Computed values

At the PBEsol on HSE06 bands level, electrons in zinc-blende GaP (F-43m) (remark: The power factor isn't converged with the carriers' mesh of wavevectors) shows a DOS effective mass including valley degeneracy at 300 K of 1.4 m₀, an effective DOS at 300 K of 4.0 ×10¹⁹ per cm³, a calculated Seebeck coefficient S at 300 K and 1 × 10¹⁸ cm⁻³ of -470 μV K⁻¹, a modeled maximum power factor at 300 K of 48 μW/(cm K²), an electronic dielectric constant of 9.40 and a static relative permittivity of 11.5.
At the PBEsol on HSE06 bands+SOC level, electrons in CdSiP2 (I-42d) shows a DOS effective mass including valley degeneracy at 300 K of 0.36 m₀, an effective DOS at 300 K of 0.54 ×10¹⁹ per cm³, a calculated Seebeck coefficient S at 300 K and 1 × 10¹⁸ cm⁻³ of -320 μV K⁻¹, a modeled maximum power factor at 300 K of 14 μW/(cm K²), an electronic dielectric constant of 9.50 and a static relative permittivity of 12.0.
According to PBEsol on HSE06 bands, n-type carriers in chalcopyrite CdSiAs2 has a DOS effective mass including valley degeneracy at 300 K of 0.087 m₀, an effective DOS at 300 K of 0.064 ×10¹⁹ per cm³, a calculated Seebeck coefficient S at 300 K and 1 × 10¹⁸ cm⁻³ of -170 μV K⁻¹, a modeled maximum power factor at 300 K of 18 μW/(cm K²), an electronic dielectric constant of 10.8 and a static relative permittivity of 13.3.
According to PBEsol on HSE06 bands, n-type carriers in wurtzite ZnSe has a DOS effective mass including valley degeneracy at 300 K of 0.14 m₀, an effective DOS at 300 K of 0.13 ×10¹⁹ per cm³, a calculated Seebeck coefficient S at 300 K and 1 × 10¹⁸ cm⁻³ of -210 μV K⁻¹, a modeled maximum power factor at 300 K of 5.4 μW/(cm K²), an electronic dielectric constant of 6.10 and a static relative permittivity of 9.1.
According to PBEsol on HSE06 bands+SOC, p-type transport in MgGeAs2 (I-42d) has a DOS effective mass including valley degeneracy at 300 K of 0.34 m₀, an effective DOS at 300 K of 0.50 ×10¹⁹ per cm³, a calculated Seebeck coefficient S at 300 K and 1 × 10¹⁸ cm⁻³ of 310 μV K⁻¹, a modeled maximum power factor at 300 K of 13 μW/(cm K²), an electronic dielectric constant of 9.80 and a static relative permittivity of 12.0.
At the PBEsol on HSE06 bands+SOC level, holes in GeSi3 (P-4m2) shows a DOS effective mass including valley degeneracy at 300 K of 0.48 m₀, an effective DOS at 300 K of 0.83 ×10¹⁹ per cm³, a calculated Seebeck coefficient S at 300 K and 1 × 10¹⁸ cm⁻³ of 360 μV K⁻¹, a modeled maximum power factor at 300 K of 47 μW/(cm K²), an electronic dielectric constant of 12.2 and a static relative permittivity of 12.2.
At the PBEsol on HSE06 bands+SOC level, p-type transport in chalcopyrite CuAlSe2 shows a DOS effective mass including valley degeneracy at 300 K of 0.78 m₀, an effective DOS at 300 K of 1.7 ×10¹⁹ per cm³, a calculated Seebeck coefficient S at 300 K and 1 × 10¹⁸ cm⁻³ of 430 μV K⁻¹, a modeled maximum power factor at 300 K of 11 μW/(cm K²), an electronic dielectric constant of 6.50 and a static relative permittivity of 8.4.
According to PBEsol on HSE06 bands+SOC, p-type transport in 2H-WTe2 has a DOS effective mass including valley degeneracy at 300 K of 0.86 m₀, an effective DOS at 300 K of 2.0 ×10¹⁹ per cm³, a calculated Seebeck coefficient S at 300 K and 1 × 10¹⁸ cm⁻³ of 420 μV K⁻¹, a modeled maximum power factor at 300 K of 54 μW/(cm K²), an electronic dielectric constant of 13.9 and a static relative permittivity of 14.7.
At the PBEsol on HSE06 bands+SOC level, p-type transport in hexagonal CdSe shows a DOS effective mass including valley degeneracy at 300 K of 0.95 m₀, an effective DOS at 300 K of 2.3 ×10¹⁹ per cm³, a calculated Seebeck coefficient S at 300 K and 1 × 10¹⁸ cm⁻³ of 490 μV K⁻¹, a modeled maximum power factor at 300 K of 12 μW/(cm K²), an electronic dielectric constant of 6.30 and a static relative permittivity of 9.7.
At the PBEsol on HSE06 bands level, electrons in ilmenite-type ZnTiO3 (R-3) (remark: At their thermal speed the carriers would travel less than 0.5 nm between collisions, so transport in bands, which the calculation assumes, doesn't hold) shows a DOS effective mass including valley degeneracy at 300 K of 13 m₀, an effective DOS at 300 K of 120 ×10¹⁹ per cm³, a calculated Seebeck coefficient S at 300 K and 1 × 10¹⁸ cm⁻³ of -750 μV K⁻¹, a modeled maximum power factor at 300 K of 12 μW/(cm K²), an electronic dielectric constant of 4.90 and a static relative permittivity of 25.9.
According to PBEsol on HSE06 bands+SOC, p-type transport in zinc-blende ZnS (remark: The power factor isn't converged with the carriers' mesh of wavevectors) has a DOS effective mass including valley degeneracy at 300 K of 1.5 m₀, an effective DOS at 300 K of 4.5 ×10¹⁹ per cm³, a calculated Seebeck coefficient S at 300 K and 1 × 10¹⁸ cm⁻³ of 510 μV K⁻¹, a modeled maximum power factor at 300 K of 12 μW/(cm K²), an electronic dielectric constant of 5.20 and a static relative permittivity of 8.4.
At the PBEsol on HSE06 bands+SOC level, electrons in CuBS2 (I-42d) shows a DOS effective mass including valley degeneracy at 300 K of 0.43 m₀, an effective DOS at 300 K of 0.70 ×10¹⁹ per cm³, a calculated Seebeck coefficient S at 300 K and 1 × 10¹⁸ cm⁻³ of -340 μV K⁻¹, a modeled maximum power factor at 300 K of 26 μW/(cm K²), an electronic dielectric constant of 7.30 and a static relative permittivity of 8.5.
According to PBEsol on HSE06 bands+SOC, p-type transport in wurtzite CdTe (P6_3mc) has a DOS effective mass including valley degeneracy at 300 K of 0.57 m₀, an effective DOS at 300 K of 1.1 ×10¹⁹ per cm³, a calculated Seebeck coefficient S at 300 K and 1 × 10¹⁸ cm⁻³ of 440 μV K⁻¹, a modeled maximum power factor at 300 K of 12 μW/(cm K²), an electronic dielectric constant of 7.30 and a static relative permittivity of 10.3.
According to PBEsol on HSE06 bands, n-type carriers in beta-GaN has a DOS effective mass including valley degeneracy at 300 K of 0.20 m₀, an effective DOS at 300 K of 0.22 ×10¹⁹ per cm³, a calculated Seebeck coefficient S at 300 K and 1 × 10¹⁸ cm⁻³ of -250 μV K⁻¹, a modeled maximum power factor at 300 K of 25 μW/(cm K²), an electronic dielectric constant of 5.20 and a static relative permittivity of 9.8.
At the PBEsol on HSE06 bands level, n-type carriers in chalcopyrite AgInS2 shows a DOS effective mass including valley degeneracy at 300 K of 0.17 m₀, an effective DOS at 300 K of 0.17 ×10¹⁹ per cm³, a calculated Seebeck coefficient S at 300 K and 1 × 10¹⁸ cm⁻³ of -230 μV K⁻¹, a modeled maximum power factor at 300 K of 6.4 μW/(cm K²), an electronic dielectric constant of 6.30 and a static relative permittivity of 9.7.
At the PBEsol on HSE06 bands+SOC level, n-type carriers in cinnabar-type HgO shows a DOS effective mass including valley degeneracy at 300 K of 1.8 m₀, an effective DOS at 300 K of 6.2 ×10¹⁹ per cm³, a calculated Seebeck coefficient S at 300 K and 1 × 10¹⁸ cm⁻³ of -520 μV K⁻¹, a modeled maximum power factor at 300 K of 4.0 μW/(cm K²), an electronic dielectric constant of 5.40 and a static relative permittivity of 11.3.
According to PBEsol on HSE06 bands, n-type carriers in ordered Sn0.25Ge0.75O2 (Immm) has a DOS effective mass including valley degeneracy at 300 K of 0.26 m₀, an effective DOS at 300 K of 0.33 ×10¹⁹ per cm³, a calculated Seebeck coefficient S at 300 K and 1 × 10¹⁸ cm⁻³ of -270 μV K⁻¹, a modeled maximum power factor at 300 K of 4.5 μW/(cm K²), an electronic dielectric constant of 4.00 and a static relative permittivity of 16.1.
At the PBEsol on HSE06 bands level, n-type carriers in tetragonal HfO2 shows a DOS effective mass including valley degeneracy at 300 K of 0.95 m₀, an effective DOS at 300 K of 2.3 ×10¹⁹ per cm³, a calculated Seebeck coefficient S at 300 K and 1 × 10¹⁸ cm⁻³ of -460 μV K⁻¹, a modeled maximum power factor at 300 K of 3.2 μW/(cm K²), an electronic dielectric constant of 4.40 and a high-energy cut-off of the phonon spectrum of 91 meV.
At the PBEsol on HSE06 bands+SOC level, electrons in Cd3ZnTe4 (P-43m) shows a DOS effective mass including valley degeneracy at 300 K of 0.10 m₀, an effective DOS at 300 K of 0.084 ×10¹⁹ per cm³, a calculated Seebeck coefficient S at 300 K and 1 × 10¹⁸ cm⁻³ of -200 μV K⁻¹, a modeled maximum power factor at 300 K of 9.6 μW/(cm K²), an electronic dielectric constant of 7.20 and a static relative permittivity of 10.1.
According to PBEsol on HSE06 bands+SOC, n-type carriers in wurtzite InP (P6_3mc) has a DOS effective mass including valley degeneracy at 300 K of 0.094 m₀, an effective DOS at 300 K of 0.073 ×10¹⁹ per cm³, a calculated Seebeck coefficient S at 300 K and 1 × 10¹⁸ cm⁻³ of -160 μV K⁻¹, a modeled maximum power factor at 300 K of 15 μW/(cm K²), an electronic dielectric constant of 9.30 and a static relative permittivity of 12.0.
According to PBEsol on HSE06 bands, electrons in monoclinic ZrO2 (P21/c) has a DOS effective mass including valley degeneracy at 300 K of 2.5 m₀, an effective DOS at 300 K of 9.9 ×10¹⁹ per cm³, a calculated Seebeck coefficient S at 300 K and 1 × 10¹⁸ cm⁻³ of -550 μV K⁻¹, a modeled maximum power factor at 300 K of 6.9 μW/(cm K²), an electronic dielectric constant of 4.60 and a static relative permittivity of 20.5.
According to PBEsol on HSE06 bands, n-type carriers in B3 BeSe has a DOS effective mass including valley degeneracy at 300 K of 0.80 m₀, an effective DOS at 300 K of 1.8 ×10¹⁹ per cm³, a calculated Seebeck coefficient S at 300 K and 1 × 10¹⁸ cm⁻³ of -420 μV K⁻¹, a modeled maximum power factor at 300 K of 43 μW/(cm K²), an electronic dielectric constant of 5.50 and a static relative permittivity of 7.2.
According to PBEsol on HSE06 bands, n-type carriers in ordered GaAs0.875P0.125 (F-43m) has a DOS effective mass including valley degeneracy at 300 K of 0.075 m₀, an effective DOS at 300 K of 0.051 ×10¹⁹ per cm³, a calculated Seebeck coefficient S at 300 K and 1 × 10¹⁸ cm⁻³ of -140 μV K⁻¹, a modeled maximum power factor at 300 K of 23 μW/(cm K²), an electronic dielectric constant of 11.0 and a static relative permittivity of 13.0.
According to PBEsol on HSE06 bands+SOC, electrons in Li2TaNbO6 (R3) (remark: The mobility isn't shown to be converged with the carriers' mesh of wavevectors; The conductivity mass isn't shown to be converged with the carriers' mesh of wavevectors) has a DOS effective mass including valley degeneracy at 300 K of 5.3 m₀, an effective DOS at 300 K of 31 ×10¹⁹ per cm³, a calculated Seebeck coefficient S at 300 K and 1 × 10¹⁸ cm⁻³ of -640 μV K⁻¹, a modeled maximum power factor at 300 K of 7.1 μW/(cm K²), an electronic dielectric constant of 4.50 and a static relative permittivity of 36.2.